First-principles data

A Ga atom (neighbours O at 1.86, 1.89 and 1.92 Å; nearest metal Ga at 3.03 Å; 1.66 Å from the defect) with the most spin in its sphere at an O vacancy with one H 3.7 Å away (charge 0; as H on metal; the missing O was bonded to 3 Ga; the metals nearest to the vacant site are Ga at 1.7 Å, In at 2.2 Å, In at 2.3 Å, In at 3.0 Å and Ga at 3.4 Å) in amorphous In-Ga oxide (In:Ga = 1:2) was studied in LAK on r2SCAN geometries (remark: not checked against measurements; a learned potential made the glass; the isotropic part lacks core polarization; this form is never the stable one in HSE06), where its isotropic ⁶⁹Ga hyperfine coupling equals 2053 MHz, its principal ⁶⁹Ga hyperfine value (smallest in size) equals 1983 MHz, its principal ⁶⁹Ga hyperfine value (middle in size) equals 1987 MHz and its principal ⁶⁹Ga hyperfine value (largest in size) equals 2189 MHz.
A Ga atom (neighbours O at 1.86, 1.89 and 1.91 Å; H at 2.09 Å; nearest metal Zn at 3.07 Å; 2.09 Å from the defect) with the most spin in its sphere at an O vacancy holding one H (charge 0; as H on metal; the missing O was bonded to 2 Ga and 2 Zn; nearest metals Ga at 1.8 Å, Ga at 2.1 Å, Zn at 2.5 Å, Zn at 2.9 Å and Zn at 2.9 Å) in amorphous oxide with a metal composition of In:Ga:Zn = 1:3:6 was studied in LAK on r2SCAN geometries (remark: not checked against measurements; a learned potential made the glass; the isotropic part lacks core polarization; this form is never the stable one in HSE06), where its isotropic ⁶⁹Ga hyperfine coupling equals 1520 MHz, its principal ⁶⁹Ga hyperfine value (smallest in size) equals 1463 MHz, its principal ⁶⁹Ga hyperfine value (middle in size) equals 1465 MHz and its principal ⁶⁹Ga hyperfine value (largest in size) equals 1633 MHz.
A Ga atom (neighbours O at 1.81, 1.82, 1.87 and 1.88 Å; nearest metal Ga at 3.10 Å; 4.89 Å from the defect) at an O vacancy holding one H (charge 0; as H on metal; the missing O was bonded to 2 Ga and 2 Zn; nearest metals Zn at 1.8 Å, Ga at 1.9 Å, Ga at 2.0 Å, Zn at 2.2 Å and Ga at 3.3 Å) in amorphous Ga-Zn mixed oxide with a molar Ga-to-Zn ratio of 5:1 was studied in LAK on r2SCAN geometries (remark: not checked against measurements; a learned potential made the glass; it may ionize in a larger cell; the isotropic part lacks core polarization; this form is never the stable one in HSE06), where its isotropic ⁶⁹Ga hyperfine coupling equals 158 MHz, its principal ⁶⁹Ga hyperfine value (smallest in size) equals 154 MHz, its principal ⁶⁹Ga hyperfine value (middle in size) equals 154 MHz and its principal ⁶⁹Ga hyperfine value (largest in size) equals 167 MHz.
Within HSE06 on r2SCAN geometries, a Ga atom (neighbours O at 1.82, 1.92, 1.95, 2.00 and 2.02 Å; nearest metal Ga at 2.78 Å; 6.78 Å from the defect) at an O vacancy holding one H (charge 0; as H on metal; the missing O was bonded to 2 In, 1 Ga and 1 Zn; nearest metals Ga at 1.8 Å, Zn at 2.0 Å, In at 2.3 Å, In at 3.6 Å and In at 3.7 Å) in amorphous InGaZnO₄ cooled from the melt at 270 K/ps (remark: not checked against measurements; a learned potential made the glass; this method's Ga and In couplings were 30 to 70% too small in two measured radicals; the isotropic part lacks core polarization; this form is never the stable one in HSE06) is found to have an isotropic ⁶⁹Ga hyperfine coupling of 67.4 MHz, a principal ⁶⁹Ga hyperfine value (smallest in size) of 63.9 MHz, a principal ⁶⁹Ga hyperfine value (middle in size) of 64.1 MHz and a principal ⁶⁹Ga hyperfine value (largest in size) of 74.3 MHz.
Within DFT (r2SCAN), a Ga atom (neighbours O at 1.84, 1.90, 1.93 and 1.98 Å; H at 1.89 Å; nearest metal Zn at 2.89 Å; 1.89 Å from the defect) at an O vacancy holding one H (charge 0; as H on metal; the missing O was bonded to 2 In and 1 Ga; nearest metals Ga at 1.6 Å, In at 1.7 Å, Ga at 3.3 Å, In at 3.4 Å and Zn at 3.5 Å) in amorphous oxide with a metal composition of In:Ga:Zn = 2:1:2 (remark: not checked against measurements; a learned potential made the glass; it may ionize in a larger cell; this method's Ga and In couplings were 30 to 70% too small in two measured radicals; the isotropic part lacks core polarization; this form is never the stable one in HSE06) is found to have an isotropic ⁶⁹Ga hyperfine coupling of 43.5 MHz, a principal ⁶⁹Ga hyperfine value (smallest in size) of 37.1 MHz, a principal ⁶⁹Ga hyperfine value (middle in size) of 38.4 MHz and a principal ⁶⁹Ga hyperfine value (largest in size) of 54.9 MHz.
A Ga atom (neighbours O at 1.87, 1.87 and 1.99 Å; nearest metal Ga at 2.82 Å; 1.98 Å from the defect) with the most spin in its sphere at an O vacancy holding one H (charge 0; as H on metal; the missing O was bonded to 2 In and 2 Ga; nearest metals Ga at 2.0 Å, Ga at 2.0 Å, In at 2.5 Å, In at 2.5 Å and In at 3.5 Å) in amorphous In-Ga-Zn oxide (In:Ga:Zn = 2:3:1) was studied in DFT (r2SCAN) (remark: not checked against measurements; a learned potential made the glass; this method's Ga and In couplings were 30 to 70% too small in two measured radicals; the isotropic part lacks core polarization; this form is never the stable one in HSE06), where its isotropic ⁶⁹Ga hyperfine coupling equals 3165 MHz, its principal ⁶⁹Ga hyperfine value (smallest in size) equals 3087 MHz, its principal ⁶⁹Ga hyperfine value (middle in size) equals 3089 MHz and its principal ⁶⁹Ga hyperfine value (largest in size) equals 3318 MHz.
A Ga atom (neighbours O at 1.86, 1.90, 1.91 and 1.97 Å; nearest metal Ga at 2.79 Å; 1.82 Å from the defect) at an O vacancy with one H 3.0 Å away (charge 0; as H on metal; the missing O was bonded to 3 Ga; the metals nearest to the vacant site are Ga at 1.6 Å, Ga at 1.8 Å, Ga at 2.2 Å, Ga at 3.5 Å and Ga at 3.5 Å) in amorphous In-Ga oxide (In:Ga = 1:5) was studied in HSE06 on r2SCAN geometries (remark: not checked against measurements; a learned potential made the glass; this method's Ga and In couplings were 30 to 70% too small in two measured radicals; the isotropic part lacks core polarization; this form is never the stable one in HSE06), where its isotropic ⁶⁹Ga hyperfine coupling equals 391 MHz, its principal ⁶⁹Ga hyperfine value (smallest in size) equals 366 MHz, its principal ⁶⁹Ga hyperfine value (middle in size) equals 370 MHz and its principal ⁶⁹Ga hyperfine value (largest in size) equals 438 MHz.
A Ga atom (neighbours O at 1.85, 1.94, 1.98 and 2.09 Å; H at 1.69 Å; nearest metal Zn at 2.82 Å; 1.69 Å from the defect) at an O vacancy holding one H (charge 0; as H on metal; the missing O was bonded to 2 In and 1 Zn; nearest metals Zn at 1.9 Å, In at 1.9 Å, In at 2.9 Å, In at 2.9 Å and Ga at 3.2 Å) in amorphous In-Ga-Zn oxide (In:Ga:Zn = 4:2:3) was studied in HSE06 on r2SCAN geometries (remark: not checked against measurements; a learned potential made the glass; this method's Ga and In couplings were 30 to 70% too small in two measured radicals; the isotropic part lacks core polarization; this form is never the stable one in HSE06), where its isotropic ⁶⁹Ga hyperfine coupling equals 255 MHz, its principal ⁶⁹Ga hyperfine value (smallest in size) equals 239 MHz, its principal ⁶⁹Ga hyperfine value (middle in size) equals 240 MHz and its principal ⁶⁹Ga hyperfine value (largest in size) equals 285 MHz.
Within DFT (r2SCAN), a Ga atom (neighbours O at 1.82, 1.83, 1.87 and 1.90 Å; nearest metal Zn at 2.83 Å; 4.61 Å from the defect) at an O vacancy holding one H (charge 0; as H on metal; the missing O was bonded to 4 Zn; nearest metals Zn at 1.9 Å, Zn at 1.9 Å, Zn at 2.2 Å, Zn at 2.7 Å and Zn at 2.9 Å) in amorphous Ga-Zn oxide (Ga:Zn = 1:5) (remark: not checked against measurements; a learned potential made the glass; it may ionize in a larger cell; this method's Ga and In couplings were 30 to 70% too small in two measured radicals; the isotropic part lacks core polarization; this form is never the stable one in HSE06) is found to have an isotropic ⁶⁹Ga hyperfine coupling of 59.5 MHz, a principal ⁶⁹Ga hyperfine value (smallest in size) of 58.1 MHz, a principal ⁶⁹Ga hyperfine value (middle in size) of 58.3 MHz and a principal ⁶⁹Ga hyperfine value (largest in size) of 62.0 MHz.
A Ga atom (neighbours O at 1.82, 1.87, 1.88 and 1.88 Å; nearest metal Ga at 2.87 Å; 2.18 Å from the defect) at an O vacancy holding two H (charge +1; as H2; the missing O was bonded to 2 Ga and 2 Zn; nearest metals Ga at 2.2 Å, Ga at 2.3 Å, Zn at 2.3 Å, Zn at 2.4 Å and Zn at 3.4 Å) in amorphous Ga-Zn mixed oxide with a molar Ga-to-Zn ratio of 2:1 was studied in DFT (r2SCAN) (remark: not checked against measurements; a learned potential made the glass; this method's Ga and In couplings were 30 to 70% too small in two measured radicals; the isotropic part lacks core polarization; this form is never the stable one in HSE06), where its isotropic ⁶⁹Ga hyperfine coupling equals 31.4 MHz, its principal ⁶⁹Ga hyperfine value (smallest in size) equals 28.5 MHz, its principal ⁶⁹Ga hyperfine value (middle in size) equals 28.6 MHz and its principal ⁶⁹Ga hyperfine value (largest in size) equals 37.0 MHz.
Within LAK on r2SCAN geometries, a Ga atom (neighbours O at 1.84, 1.85, 1.89 and 1.94 Å; nearest metal Zn at 3.00 Å; 4.5 Å from the defect) at an O vacancy holding one H (charge 0; as H on metal; the missing O was bonded to 1 Ga and 3 Zn; nearest metals Zn at 1.9 Å, Zn at 2.1 Å, Ga at 2.1 Å, Zn at 3.0 Å and Ga at 3.3 Å) in amorphous Ga-Zn oxide (Ga:Zn = 1:1) (remark: not checked against measurements; a learned potential made the glass; the structure isn't a minimum in HSE06; it may ionize in a larger cell; the isotropic part lacks core polarization; this form is never the stable one in HSE06) is found to have an isotropic ⁶⁹Ga hyperfine coupling of 146 MHz, a principal ⁶⁹Ga hyperfine value (smallest in size) of 145 MHz, a principal ⁶⁹Ga hyperfine value (middle in size) of 145 MHz and a principal ⁶⁹Ga hyperfine value (largest in size) of 148 MHz.
Within HSE06 on r2SCAN geometries, a Ga atom (neighbours O at 1.83 and 1.91 Å; H at 1.56 Å; nearest metal Ga at 2.70 Å; 1.12 Å from the defect) at an O vacancy with one H 2.1 Å away (charge 0; as H on metal; the missing O was bonded to 3 Ga; the metals nearest to the vacant site are Ga at 1.1 Å, Ga at 1.8 Å, Ga at 3.0 Å, Ga at 3.5 Å and Ga at 3.7 Å) in amorphous Ga₂O₃ (a-Ga₂O₃) (remark: not checked against measurements; a learned potential made the glass; this method's Ga and In couplings were 30 to 70% too small in two measured radicals; the isotropic part lacks core polarization; this form is never the stable one in HSE06) is found to have an isotropic ⁶⁹Ga hyperfine coupling of 56.0 MHz, a principal ⁶⁹Ga hyperfine value (smallest in size) of -20.0 MHz, a principal ⁶⁹Ga hyperfine value (middle in size) of -24.0 MHz and a principal ⁶⁹Ga hyperfine value (largest in size) of 213 MHz.
Within HSE06 on r2SCAN geometries, a Ga atom (neighbours O at 1.85, 1.86 and 1.88 Å; nearest metal Ga at 3.09 Å; 1.72 Å from the defect) with the most spin in its sphere at an O vacancy with one H 2.2 Å away (charge 0; as H on metal; the missing O was bonded to 2 In and 1 Ga; the metals nearest to the vacant site are Ga at 1.7 Å, In at 2.0 Å, In at 2.4 Å, Ga at 3.4 Å and Zn at 3.5 Å) in amorphous In-Ga-Zn oxide (In:Ga:Zn = 3:1:2) (remark: not checked against measurements; a learned potential made the glass; this method's Ga and In couplings were 30 to 70% too small in two measured radicals; the isotropic part lacks core polarization; this form is never the stable one in HSE06) is found to have an isotropic ⁶⁹Ga hyperfine coupling of 2287 MHz, a principal ⁶⁹Ga hyperfine value (smallest in size) of 2216 MHz, a principal ⁶⁹Ga hyperfine value (middle in size) of 2217 MHz and a principal ⁶⁹Ga hyperfine value (largest in size) of 2429 MHz.